Calculated properties

gas-phase dissociative electron attachment e⁻ + SiMe3(OAc) → SiMe3⁻ + OAc by CCSD(T)//ωB97X-D3(BJ) (remark: not checked against measurements) -> thermochemical threshold energy at 0 K 4.44 eV
amorphous phase of In-Ga-Zn-O with 10:1:1 cation stoichiometry, O atom (bonded to 3 In and 1 Zn; 3.96 Å from the defect) at interstitial H (charge -1; as a hydroxyl; nearest metals Ga at 2.7 Å, Zn at 2.7 Å, In at 2.8 Å, In at 3.0 Å and In at 3.2 Å) by r2SCAN (remark: such values missed their lab check; a learned potential made the glass; it may ionize in a larger cell; metals trap two of the electrons, and in HSE06 such forms are almost never as stable as charge +1; includes a lasting rearrangement of the glass) -> quadrupole coupling C_Q of ¹⁷O -1.33 MHz, field-gradient asymmetry η 0.75
amorphous phase of In-Ga-Zn-O with 1:3:6 cation stoichiometry, O atom (bonded to 2 Ga and 1 Zn; 3.66 Å from the defect) at an O vacancy (charge 0; the missing O was bonded to 1 Ga and 3 Zn; nearest metals Ga at 1.4 Å, Zn at 1.7 Å, Zn at 1.8 Å, Zn at 2.5 Å and Zn at 3.5 Å) by HSE06 on r²SCAN geometries (remark: such values missed their lab check; a learned potential made the glass) -> quadrupole coupling C_Q of ¹⁷O 6.10 MHz
the aqueous cleavage of the Si-N bond of Si(OH)3-NHSi(OH)3 (a cluster model of silicon nitride) by H2PO4⁻, 3 further explicit waters, etchant at 1 mol/L, associative path by LC-ωPBE-D3(BJ)/SMD//B3LYP-D4 (remark: this method missed its lab check; the change with temperature is unreliable; ωB97M-V's Si-N barriers are far below those from measured etch rates) -> log10 of the Eyring rate per bond in s⁻¹ (80 °C, 1 mol/L of etchant) 4.2, log10 of the Eyring rate per bond in s⁻¹ (160 °C, 1 mol/L of etchant) 3.7